Simulation summary

LDA gives V2Pt3Zn (P4/mmm) (+1.5% strain along [001], no Poisson relaxation) a calculated bandgap energy of 0.0 eV. LDA gives Pb2SeTe (P4/nmm) a V/N of 31 A^3/atom. HSE06 gives CsGaAsH (P3m1) a calculated minimum direct energy gap of 1.687 eV. PBEsol gives Si5Se7 (C2/m) a heat of formation of -0.2 eV atom⁻¹. PBEsol predicts that CsRbK4Te2H2 (I4/mmm) has a V/N of 32 A^3/atom. PBEsol predicts that Ag3NbO4 (Imm2) (remark: without LO-TO splitting) has a highest Γ-point phonon frequency of 844 cm-1. SevenNet-0 (machine-learned potential) gives Ba2TaNO3 (Cmcm) a VRH shear modulus G of 48.58 GPa, a polycrystalline Young's modulus (Hill) of 123.1 GPa, an isotropic Poisson ratio (VRH) of 0.267, a speed of sound (longitudinal, polycrystalline) of 4.567 km s⁻¹, a vt (polycrystal) of 2.575 km s⁻¹ and a Debye temperature from elastic constants of 333.3 K. BLYP gives NaHf2N3 (P-3m1) (+1% biaxial strain in the (0001) plane, other dimensions held) a min. optical phonon freq. at Γ (imag. as negative) of 56.43 cm-1. LAK gives Tl2ZnF4 (I4/mmm) (remark: doubtful: it includes the strain energy of another functional's geometry) a heat of formation of -2.4 eV atom⁻¹. PBEsol gives ScSnTe (P4/nmm) (+1% biaxial strain parallel to (001)) a V/N of 25 A^3/atom. PBEsol gives Mg7In (Fm-3m) a room-temperature resistivity of 5 uOhm cm. PET-OMat-S (machine-learned potential) gives LaIrGe (P4/nmm) an elastic modulus C44 of 27.48 GPa, an isotropic Poisson ratio (VRH) of 0.231, a speed of sound (longitudinal, polycrystalline) of 3.495 km s⁻¹, a vt (polycrystal) of 2.067 km s⁻¹ and a Debye temperature from elastic constants of 241.7 K.